Calculated properties

According to r²SCAN+rVV10, a C atom (in C12H33HfN4; bonded to 2 H, N and C; C-N 1.48 Å, C-C 1.51 Å) of reacted Hf(NEtMe)4 (turned into C12H33HfN4 (with H from the slab, on O)) on Si(100)-(2×1), with one OH and one H on each dimer, and every OH on the same side of the row (coverage 0.42 per nm²) (remark: other products may be lower) has a r(C-H) of 1.09 Å and a Δz above the uppermost heavy atom of the adsorbate-free surface of 2.6 Å.
At the r²SCAN+rVV10 level, a C atom (bonded to 2 H, O and C; one of 5 alike) of intact adsorbed Nb(OEt)5 on α-cristobalite SiO₂(101) surface with 4.9 single silanol groups per nm² (surface coverage 0.61 nm⁻²) shows a r(C-H) of 1.10 Å, a r(C-O) of 1.40 Å, a r(C-C) of 1.52 Å and a Δz above the uppermost heavy atom of the adsorbate-free surface of 2.6 Å.
At the r²SCAN+rVV10 level, a C atom (bonded to H, 2 C and Ru; one of 4 alike) of intact adsorbed tricarbonyl(1,3-cyclohexadiene)ruthenium on clean Mo(110) surface (surface coverage 0.89 nm⁻²) shows a r(C-H) of 1.09 Å, a min. C-C bond distance of 1.42 Å, an upper end of the C–C bond-length range of 1.51 Å, a r(C-Ru) of 2.26 Å and a Δz above the uppermost heavy atom of the adsorbate-free surface of 4.1 Å.
According to r²SCAN+rVV10, a C atom (bonded to 3 H and O; one of 3 alike) of gaseous trimethoxo(pentamethylcyclopentadienyl)titanium (Ti(C5Me5)(OMe)3) (single molecule in vacuum) has a r(C-H) of 1.10 Å and a r(C-O) of 1.40 Å.
At the r²SCAN+rVV10 level, a C atom (bonded to 3 H and C; one of 2 alike) of intact adsorbed ZnEt2 on bare α-Al2O3(0001) (coverage 0.73 per nm²) (remark: at best metastable, as a reacted form is lower) shows a r(C-H) of 1.09 Å, a r(C-C) of 1.54 Å and a Δz above the uppermost heavy atom of the adsorbate-free surface of 3.0 Å.
At the r²SCAN+rVV10 level, a C atom (in C2H5O; bonded to 3 H and C) of reacted MeCHO (turned into C2H5O (with H from the slab, on Si)) on (2×1)-reconstructed Si₀.₅Ge₀.₅(100) with each dimer atom capped by a single H (surface coverage 0.82 nm⁻²) (remark: one random arrangement of the alloy; other products may be lower) shows a r(C-H) of 1.09 Å, a r(C-C) of 1.51 Å and a Δz above the uppermost heavy atom of the adsorbate-free surface of 3.3 Å.
At the r²SCAN+rVV10 level, a C atom (bonded to 2 H, C and S) of intact adsorbed HexSH on Ru(0001)-(2×2) with 0.25 ML of O in hcp sites (surface coverage 0.99 nm⁻²) shows a r(C-H) of 1.09 Å, a r(C-C) of 1.52 Å, a r(C-S) of 1.83 Å and a Δz above the uppermost heavy atom of the adsorbate-free surface of 2.2 Å.
According to RPBE at r²SCAN's lattice, a complex of a native C interstitial and H at an interstitial site (Cᵢ–Hᵢ) in diamond (C) (q = -1, point group Cs) has a carbon–hydrogen bond distance in the defect center of 1.021 Å.
According to r²SCAN+rVV10, a C atom (bonded to H, C and N, and to O of the surface) of intact adsorbed pyrrole on p(2×2)-O/Ir(111) (0.25 ML, fcc hollow) (surface coverage 0.98 nm⁻²) (remark: a bond of the surface opens) has a r(C-H) of 1.10 Å, a r(C-C) of 1.54 Å, a r(C-N) of 1.56 Å, a C–O(surf) bond length of 1.34 Å and a Δz above the uppermost heavy atom of the adsorbate-free surface of 1.3 Å.
At the r²SCAN+rVV10 level, a C atom (bonded to 3 H and C) of gaseous propene (single molecule in vacuum) shows a r(C-H) of 1.09 Å and a r(C-C) of 1.49 Å.
According to r²SCAN+rVV10, a C atom (in C2H5S; bonded to 2 H, C and S) of reacted EtSH (split into C2H5S (on Zr) and H (on O)) on hydroxylated monoclinic ZrO2(-111), with 4.5 bridging OH per nm² (coverage 0.75 per nm²) (remark: other products may be lower) has a r(C-H) of 1.09 Å, a r(C-C) of 1.52 Å, a r(C-S) of 1.83 Å and a Δz above the uppermost heavy atom of the adsorbate-free surface of 1.7 Å.
According to r²SCAN+rVV10, a C atom (in C9H17HfN2O3; bonded to H, 2 C and Hf; C-C 1.38 to 1.42 Å, C-Hf 2.52 Å) of the adsorbed product of the step O-Hf(C5H5)(NMe2)2* + O3 → O-Hf(NMe2)2(C5H5O3)* (earlier: HfCp(NMe2)3 binds at O-H and loses NMe2 as HNMe2) on hydroxylated monoclinic HfO₂(1̄11) surface (2.3 terminal OH/nm², 2.3 bridging OH/nm²) (surface coverage 0.76 nm⁻²) (remark: the product may have lower forms) has a r(C-H) of 1.09 Å and a Δz above the uppermost heavy atom of the adsorbate-free surface of 3.2 Å.
At the r²SCAN+rVV10 level, a C atom (in C3H9Si; bonded to 3 H and Si; one of 3 alike) of the adsorbed product of the step O-H* + SiMe3(NMe2) → O-SiMe3* + HNMe2 on hydroxylated anatase TiO2(001), with 4.7 terminal OH per nm² (coverage 0.78 per nm²) (remark: the real surface's full reconstruction is left out; the product may have lower forms) shows a r(C-H) of 1.09 Å, a r(C-Si) of 1.86 Å and a Δz above the uppermost heavy atom of the adsorbate-free surface of 1.9 Å.
At the r²SCAN+rVV10 level, a C atom (bonded to H and 2 C, and to Si of the surface; C-C 1.47 to 1.57 Å, C-surface Si 1.95 Å) of intact adsorbed aniline on bare β-Si3N4(0001) (coverage 0.67 per nm²) (remark: the surface is metastable, as it has a lower form) shows a r(C-H) of 1.09 Å and a Δz above the uppermost heavy atom of the adsorbate-free surface of 1.5 Å.
At the r²SCAN+rVV10 level, a C atom (bonded to 3 H and Si; one of 3 alike) of intact adsorbed SiMe3Cl on clean (001)-oriented C54 TiSi₂ surface (surface coverage 0.64 nm⁻²) (remark: the thin slab distorts; the surface is metastable, as it has a lower form; at best metastable, as a reacted form is lower) shows a r(C-H) of 1.09 Å, a r(C-Si) of 1.86 Å and a Δz above the uppermost heavy atom of the adsorbate-free surface of 5.4 Å.
At the r²SCAN+rVV10 level, a C atom (bonded to H and 2 O) of intact adsorbed HCOOH on bare (100)-oriented germanium surface with asymmetric dimers in a primitive (2×2) pattern (surface coverage 0.78 nm⁻²) shows a r(C-H) of 1.10 Å, a shortest C–O bond length of 1.23 Å, a max. C-O bond distance of 1.29 Å and a Δz above the uppermost heavy atom of the adsorbate-free surface of 1.0 Å.
According to r²SCAN+rVV10, a C atom (bonded to H and 2 C, and to Ni of the surface; one of 2 alike) of intact adsorbed benzene on bare, unpassivated NiSi(010) (space group No. 62, Pnma setting, b shortest) (surface coverage 0.89 nm⁻²) (remark: the thin slab distorts; the surface is metastable, as it has a lower form) has a r(C-H) of 1.08 Å, a min. C-C bond distance of 1.39 Å, an upper end of the C–C bond-length range of 1.50 Å, a C–Ni(surf) bond length of 2.10 Å and a Δz above the uppermost heavy atom of the adsorbate-free surface of 2.1 Å.
At the r²SCAN+rVV10 level, a C atom (in C2H5S; bonded to 3 H and C) of the adsorbed product of the step OH* + EtSH → SEt* + H2O on hydroxylated hexagonal La2O3(0001), with 10.0 OH per nm² (coverage 0.83 per nm²) (remark: one of several forms of this termination; the surface is metastable, as it has a lower form; the product may have lower forms) shows a r(C-H) of 1.09 Å, a r(C-C) of 1.52 Å and a Δz above the uppermost heavy atom of the adsorbate-free surface of 2.6 Å.
According to r²SCAN+rVV10, a C atom (in C2H6N; bonded to 3 H and N; one of 2 alike) of the adsorbed product of the step SiMe3(NMe2) → SiMe3* + NMe2* on bare Cu(111) (coverage 1.14 per nm²) (remark: the product may have lower forms) has a r(C-H) of 1.10 Å, a r(C-N) of 1.46 Å and a Δz above the uppermost heavy atom of the adsorbate-free surface of 2.6 Å.
According to r²SCAN+rVV10, a C atom (bonded to 3 H and C; one of 3 alike) of gaseous (tert-butylimido)tris(dimethylamido)tantalum (Ta(NtBu)(NMe2)3) (single molecule in vacuum) has a r(C-H) of 1.09 Å and a r(C-C) of 1.53 Å.
At the r²SCAN+rVV10 level, a C atom (in C3H5O; bonded to 3 H and C) of reacted EtCOOH (split into C3H5O (on Co and Si) and OH (on Si)) on clean CoSi₂(111) with the surface stacking sequence Si/Co/Si (surface coverage 0.91 nm⁻²) (remark: other products may be lower) shows a r(C-H) of 1.09 Å, a r(C-C) of 1.53 Å and a Δz above the uppermost heavy atom of the adsorbate-free surface of 3.4 Å.
At the PBEsol at r²SCAN's lattice level, a complex of a native C interstitial and H at an interstitial site (Cᵢ–Hᵢ) in 4H-SiC (4H, q = 0, Cs symmetry) shows a carbon–hydrogen bond distance in the defect center of 1.115 Å.
At the r²SCAN+rVV10 level, a C atom (in C3H9Si; bonded to 3 H and Si; one of 2 alike) of reacted SiMe3Cl (split into C3H9Si (on Al and N) and Cl (on Al)) on pristine AlN (101̄0) facet (surface coverage 1.08 nm⁻²) (remark: other products may be lower) shows a r(C-H) of 1.09 Å, a r(C-Si) of 1.87 Å and a Δz above the uppermost heavy atom of the adsorbate-free surface of 2.8 Å.
According to r²SCAN+rVV10, a C atom (in CH3Zn; bonded to 3 H and Zn) of reacted ZnMe2 (split into CH3Zn (on Rh) and CH3 (on Rh)) on clean Rh(111) surface (surface coverage 1.01 nm⁻²) (remark: other products may be lower) has a r(C-H) of 1.09 Å, a r(C-Zn) of 1.94 Å and a Δz above the uppermost heavy atom of the adsorbate-free surface of 4.0 Å.